Within MACE-MPA-0 (machine-learned potential), InPtCu7 (Imm2) is found to have a lowest ω_opt(Γ) (< 0 if imaginary) of 83.92 cm⁻¹. Zn4S2SeTe (Pm) ((001)-plane biaxial strain: -2.4%, cell clamped out of plane) was studied in Stillinger-Weber (force field), where its E(ε) − E(0) equals 17.63 meV per atom and its average of the two in-plane principal stresses (tension taken as positive) equals -5.397 GPa. Within rVV10, C6H16CoN10O8 (P-1) (+1.2% biaxial strain in the (001) plane) is found to have a magnetic moment per atom of 0.07 Bohr magnetons per atom. Within DFT-PBEsol, Co4Ir2MoNb (Cmmm) is found to have a magnetic moment per atom of 0.03 Bohr magnetons per atom.